{"formula": "Cu3BiSe4", "sg": "C2/m", "xc": "PET-OMAD-S (machine-learned potential)", "lowest optical phonon at the zone centre (negative if imaginary) [cm⁻¹]": -39.39}
{"formula": "Ac2HfN2S2", "sg": "I4/mmm", "xc": "DFT (PBEsol)", "lowest optical phonon at the zone centre (negative if imaginary) [cm⁻¹]": 74.18}